First-principles data

At the PET-MAD-S 1.6 (machine-learned potential) level, Pb3Si4 in R-3m, no. 166 (remark: without LO-TO splitting) shows a highest-frequency Γ mode without LO–TO splitting of 456 cm-1.